First-principles data

A C atom (in C3H9Si; bonded to 3 H and Si) of the adsorbed product of the step SiMe3(NMe2) → SiMe3* + NMe2* on bare Ru(0001) (coverage 0.99 per nm²) was studied in r²SCAN on r²SCAN+rVV10 geometries (remark: the product may have lower forms), where its Bader charge on C in the ground state equals -0.66 e, its atoms-in-molecules (AIM) charge on C with the core vacancy present and its charge counted equals -1.37 e and its increase in the adsorbate's Bader electron population with the core hole (an overestimate of the charge transfer) equals 0.62.
A C atom (bonded to O and Mo, and to N of the surface) of intact adsorbed Mo(CO)6 on bare GaN(10-10) surface (1.01 nm⁻² coverage) was studied in r²SCAN on r²SCAN+rVV10 geometries (remark: less sure, as electrons probably drifted into a level that the hole pulls down), where its atoms-in-molecules (AIM) charge on C with the core vacancy present and its charge counted equals 0.14 e and its increase in the adsorbate's Bader electron population with the core hole (an overestimate of the charge transfer) equals 0.93.
Within r²SCAN on r²SCAN+rVV10 geometries, a C atom (in C2H4; bonded to 2 H and C, and to Ge of the surface) of reacted C2H4 (inserted into a surface Ge-Si bond) on Cl-terminated Si0.5Ge0.5(100)-(2×1) (one Cl per dimer atom) (0.82 nm⁻² coverage) (remark: one random arrangement of the alloy; other products may be lower) is found to have a Bader charge on C in the ground state of -0.31 e, an atoms-in-molecules (AIM) charge on C with the core vacancy present and its charge counted of -1.19 e and an increase in the adsorbate's Bader electron population with the core hole (an overestimate of the charge transfer) of 0.59.
A C atom (in a molecule with no bond to the surface; bonded to 3 H and C; one of 2 alike) of intact adsorbed SiMe3(NEt2) on hydroxylated α-Al2O3(0001) surface with 15.3 bridging OH groups per nm² (0.73 nm⁻² coverage) was studied in r²SCAN on r²SCAN+rVV10 geometries, where its Bader charge on C in the ground state equals 0.08 e, its atoms-in-molecules (AIM) charge on C with the core vacancy present and its charge counted equals -1.08 e and its increase in the adsorbate's Bader electron population with the core hole (an overestimate of the charge transfer) equals 0.05.
A C atom (in C4H11GaN2; bonded to 2 H and N) of the adsorbed product of the step O-Ga(NMe2)2* + H → O-Ga(NMe2)(NMeCH2)* + H2 (earlier: Ga(NMe2)3 monomer binds at O-H and loses NMe2 as HNMe2) on (101)-oriented α-cristobalite SiO2 with a single-silanol surface concentration of 4.9 × 10¹⁴ cm⁻² (0.61 nm⁻² coverage) was studied in r²SCAN on r²SCAN+rVV10 geometries (remark: the product may have lower forms), where its Bader charge on C in the ground state equals 0.36 e, its atoms-in-molecules (AIM) charge on C with the core vacancy present and its charge counted equals -0.68 e, its ground-state local spin moment of C equals 0.30 μB, its local spin magnetic moment on C in the core-hole state equals 0.21 μB and its increase in the adsorbate's Bader electron population with the core hole (an overestimate of the charge transfer) equals 0.17.
Within r²SCAN on r²SCAN+rVV10 geometries, a C atom (in C4F5; bonded to 2 F and C) of reacted hexafluorobutadiene (split into C4F5 (on Mg and O) and F (on Mg)) on bare MgO(100) surface (0.71 nm⁻² coverage) (remark: other products may be lower) is found to have a Bader charge on C in the ground state of 1.07 e.
A C atom (bonded to O and Mo, and to La of the surface) of intact adsorbed Mo(CO)6 on bare hexagonal La2O3(0001) (coverage 0.83 per nm²) was studied in r²SCAN on r²SCAN+rVV10 geometries (remark: a bond of the surface opens; a little less sure, as it converged slowly), where its atoms-in-molecules (AIM) charge on C with the core vacancy present and its charge counted equals 0.14 e and its increase in the adsorbate's Bader electron population with the core hole (an overestimate of the charge transfer) equals 0.17.
A C atom (in CH3O; bonded to 3 H and O) of reacted SiMe3(OMe) (split into C3H9Si (on N) and CH3O (on Ta)) on clean (100) facet of the cubic polymorph of TaN (distorted structure) (0.65 nm⁻² coverage) was studied in r²SCAN on r²SCAN+rVV10 geometries (remark: the thin slab distorts; the surface is metastable, as it has a lower form; other products may be lower), where its Bader charge on C in the ground state equals 0.54 e, its atoms-in-molecules (AIM) charge on C with the core vacancy present and its charge counted equals -0.58 e and its increase in the adsorbate's Bader electron population with the core hole (an overestimate of the charge transfer) equals 0.44.
A C atom (in CH3In; bonded to 3 H and In) of the adsorbed product of the step InMe2* → InMe* + Me* (earlier: InMe3 dissociates at its bond to Me) on bare TiN(100) surface (0.86 nm⁻² coverage) was studied in r²SCAN on r²SCAN+rVV10 geometries (remark: the program warned about the relaxation's electronic state; the product may have lower forms), where its Bader charge on C in the ground state equals -0.42 e, its atoms-in-molecules (AIM) charge on C with the core vacancy present and its charge counted equals -1.21 e and its increase in the adsorbate's Bader electron population with the core hole (an overestimate of the charge transfer) equals 0.56.
Within r²SCAN on r²SCAN+rVV10 geometries, a C atom (bonded to 3 H and C) of intact adsorbed EtCOOH on hydroxylated monoclinic ZrO2(-111), with 4.5 bridging OH per nm² (coverage 0.75 per nm²) (remark: at best metastable, as a reacted form is lower; a bond of the surface opens) is found to have a Bader charge on C in the ground state of 0.07 e, an atoms-in-molecules (AIM) charge on C with the core vacancy present and its charge counted of -1.09 e and an increase in the adsorbate's Bader electron population with the core hole (an overestimate of the charge transfer) of 0.09.
A C atom (bonded to H, C and Co, and to Ir of the surface) of intact adsorbed dicobalt hexacarbonyl tert-butylacetylene on uncovered (111) face of iridium (0.63 nm⁻² coverage) was studied in r²SCAN on r²SCAN+rVV10 geometries (remark: partly dissociated, with a bond stretched by over 18%; at best metastable, as a reacted form is lower), where its Bader charge on C in the ground state equals -0.29 e, its atoms-in-molecules (AIM) charge on C with the core vacancy present and its charge counted equals -1.05 e and its increase in the adsorbate's Bader electron population with the core hole (an overestimate of the charge transfer) equals 1.05.
A C atom (in C4H10AlO; bonded to 3 H and Al) of the adsorbed product of the step AlMe2(OiPr) → AlMe(OiPr)* + Me* on uncovered (111) face of copper (1.14 nm⁻² coverage) was studied in r²SCAN on r²SCAN+rVV10 geometries (remark: the product may have lower forms; the hole is probably overscreened in this small cell), where its atoms-in-molecules (AIM) charge on C with the core vacancy present and its charge counted equals -1.36 e and its increase in the adsorbate's Bader electron population with the core hole (an overestimate of the charge transfer) equals 0.70.
A C atom (bonded to H, O and 2 C) of intact adsorbed iPrOH on bare Pd(111) (coverage 0.95 per nm²) was studied in r²SCAN on r²SCAN+rVV10 geometries, where its Bader charge on C in the ground state equals 0.47 e, its atoms-in-molecules (AIM) charge on C with the core vacancy present and its charge counted equals -0.61 e and its increase in the adsorbate's Bader electron population with the core hole (an overestimate of the charge transfer) equals 0.35.
A C atom (in C5H5Mg; bonded to H, 2 C and Mg; one of 5 alike) of the adsorbed product of the step Ge-H* + MgCp2 → Ge-Mg(C5H5)* + CpH on H/Ge(100)-(2×1) (1 ML, one H per dimer atom) (0.78 nm⁻² coverage) was studied in r²SCAN on r²SCAN+rVV10 geometries (remark: the product may have lower forms), where its Bader charge on C in the ground state equals -0.23 e, its atoms-in-molecules (AIM) charge on C with the core vacancy present and its charge counted equals -1.28 e and its increase in the adsorbate's Bader electron population with the core hole (an overestimate of the charge transfer) equals 0.19.
A C atom (in C5MoO5; bonded to O and Mo, and to N of the surface; C-O 1.35 Å, C-Mo 2.46 Å, C-surface N 1.33 Å) of reacted Mo(CO)6 (split into C5MoO5 (on N and Si) and CO (on N and Si)) on clean β-Si3N4(0001) slab (0.67 nm⁻² coverage) was studied in r²SCAN on r²SCAN+rVV10 geometries (remark: the surface is metastable, as it has a lower form; other products may be lower), where its Bader charge on C in the ground state equals 1.03 e.
A C atom (bonded to 2 H, N and C; C-N 1.46 Å, C-C 1.53 Å; one of 3 alike) of intact adsorbed Hf(NEtMe)4 on fluorinated monoclinic HfO2(-111), with 18.3 F per nm² (coverage 0.76 per nm²) was studied in r²SCAN on r²SCAN+rVV10 geometries (remark: the surface is metastable, as it has a lower form; a bond of the surface opens), where its Bader charge on C in the ground state equals 0.44 e, its atoms-in-molecules (AIM) charge on C with the core vacancy present and its charge counted equals -0.72 e, its increase in the adsorbate's Bader electron population with the core hole (an overestimate of the charge transfer) equals 0.06 and its spread of the C 1s initial-state shifts across like atoms (highest minus lowest) equals 0.50 eV.
Within r²SCAN on r²SCAN+rVV10 geometries, a C atom (in C2H4O; bonded to 3 H and C) of reacted MeCHO (turned into C2H5O2 (with OH from the slab, on Ti)) on hydroxylated (001) surface of anatase TiO2 with 4.7 terminal OH groups per nm² (0.78 nm⁻² coverage) (remark: the real surface's full reconstruction is left out; other products may be lower) is found to have a Bader charge on C in the ground state of 0.01 e, an atoms-in-molecules (AIM) charge on C with the core vacancy present and its charge counted of -1.11 e and an increase in the adsorbate's Bader electron population with the core hole (an overestimate of the charge transfer) of 0.23.
Within r²SCAN on r²SCAN+rVV10 geometries, a C atom (bonded to 2 H and 2 C; one of 2 alike) of intact adsorbed (benzene)(1,3-cyclohexadiene)ruthenium on bare W(110) (coverage 0.88 per nm²) (remark: partly dissociated, with a bond stretched by over 18%) is found to have a Bader charge on C in the ground state of 0.04 e, an atoms-in-molecules (AIM) charge on C with the core vacancy present and its charge counted of -1.04 e, an increase in the adsorbate's Bader electron population with the core hole (an overestimate of the charge transfer) of 0.78 and a spread of the C 1s initial-state shifts across like atoms (highest minus lowest) of 0.32 eV.
A C atom (in CH3; bonded to 3 H, and to Ga of the surface) of reacted GaMe3 (split into C2H6Ga (on O) and CH3 (on Ga)) on clean β-Ga2O3(010) slab (0.73 nm⁻² coverage) was studied in r²SCAN on r²SCAN+rVV10 geometries (remark: the surface is metastable, as it has a lower form; other products may be lower), where its Bader charge on C in the ground state equals -0.46 e, its atoms-in-molecules (AIM) charge on C with the core vacancy present and its charge counted equals -1.25 e and its increase in the adsorbate's Bader electron population with the core hole (an overestimate of the charge transfer) equals 0.39.
Within r²SCAN on r²SCAN+rVV10 geometries, a C atom (bonded to 2 H and 2 C; one of 2 alike) of intact adsorbed BuSH on clean (010)-oriented NiSi surface (Pnma convention, b shorter than a and c) (0.89 nm⁻² coverage) (remark: the thin slab distorts; the surface is metastable, as it has a lower form; at best metastable, as a reacted form is lower) is found to have a Bader charge on C in the ground state of 0.10 e and a spread of the C 1s initial-state shifts across like atoms (highest minus lowest) of 0.29 eV.
one additional C atom incorporated in an amorphous Ti35Si22N43 matrix (single cell, lowest-energy configuration, local environment Ti (2.04, 2.11, 2.11, 2.12, 2.15, 2.18 Å)) was studied in r²SCAN (remark: a most stable site has a host atom moved to another place, and a lower one may have been missed; a learned potential made the glass), where its Bader charge on C equals -2.08 e, its approximate partial volume of C equals 7.1 Å³ and its displacement of the most displaced host atom (N) equals 2.98 Å.
Sc on Si's site next to interstitial O in 4H-SiC [P63mc] (4H polytype, charge -1, on the Si site with 4 C at 1.88 to 1.89 Å and the C site with 4 Si at 1.89 Å) was studied in r²SCAN, where its 2-atom average of the C net atomic charge (Bader) at 3.1 Å from the defect center equals -2.75 e, its 2-atom average of the Si net atomic charge (Bader) at 3.6 Å from the defect center equals 2.75 e, its q_Bader(C) for one atom 3.8 Å from the defect center equals -2.71 e, its q_Bader(C) for one atom 3.9 Å from the defect center equals -2.74 e and its q_Bader(Si) for one atom 4.0 Å from the defect center equals 2.73 e.
A C atom (in C4H13N2Si; bonded to 3 H and N; one of 4 alike) of the adsorbed product of the step O-H* + SiH(NMe2)3 → O-SiH(NMe2)2* + HNMe2 on hydroxylated wurtzite ZnO(10-10) bearing terminal OH, bridging OH and H2O at 3.0, 3.0 and 3.0 per nm² respectively (0.75 nm⁻² coverage) was studied in r²SCAN on r²SCAN+rVV10 geometries (remark: the product may have lower forms), where its Bader charge on C in the ground state equals 0.47 e, its atoms-in-molecules (AIM) charge on C with the core vacancy present and its charge counted equals -0.73 e, its increase in the adsorbate's Bader electron population with the core hole (an overestimate of the charge transfer) equals 0.08 and its spread of the C 1s initial-state shifts across like atoms (highest minus lowest) equals 0.21 eV.
one additional C atom incorporated in an amorphous Ta75Si25 matrix (single cell, lowest-energy configuration, local environment Ta (2.15, 2.16, 2.16, 2.18, 2.23, 2.30 Å)) was studied in r²SCAN (remark: a learned potential made the glass), where its Bader charge on C equals -1.91 e, its approximate partial volume of C equals 4.5 Å³ and its displacement of the most displaced host atom (Ta) equals 0.22 Å.
Within r²SCAN on r²SCAN+rVV10 geometries, a C atom (in C12H29N3Ta; bonded to 3 H and C; 1.6 Å above the adsorbate-free surface's top heavy atom; one of 2 alike) of reacted Ta(NtBu)(NEt2)3 (split into C12H29N3Ta (on Si) and C4H10N (on Si)) on bare Si(100), with buckled dimers (p(2×2)) (coverage 0.42 per nm²) (remark: other products may be lower) is found to have a Bader charge on C in the ground state of -0.05 e, an atoms-in-molecules (AIM) charge on C with the core vacancy present and its charge counted of -1.13 e and an increase in the adsorbate's Bader electron population with the core hole (an overestimate of the charge transfer) of 0.17.
Within r²SCAN on r²SCAN+rVV10 geometries, a C atom (in C2H6Al; bonded to 3 H and Al; one of 2 alike) of the adsorbed product of the step O-H* + AlMe3 → O-AlMe2* + CH4 on hydroxylated SnO2(110) surface of rutile carrying 4.7 terminal plus 4.7 bridging OH per nm² (0.78 nm⁻² coverage) (remark: the product may have lower forms) is found to have a Bader charge on C in the ground state of -0.74 e, an atoms-in-molecules (AIM) charge on C with the core vacancy present and its charge counted of -1.38 e, an increase in the adsorbate's Bader electron population with the core hole (an overestimate of the charge transfer) of 0.11 and a spread of the C 1s initial-state shifts across like atoms (highest minus lowest) of 0.14 eV.
Within r²SCAN, C on B's site next to Mg on B's site in BN [F-43m] (charge -2, atom: C with 3 N at 1.41 to 1.53 Å and 1 B at 1.59 Å, part of the defect) is found to have a ground-state Bader charge of C of 0.51 e.